First-principles data

* B1 lead selenide, interstitial aluminum atom: HSE06 nearest-neighbour distance dNN of Al (neighbour: Se), charge +3 2.41 angstrom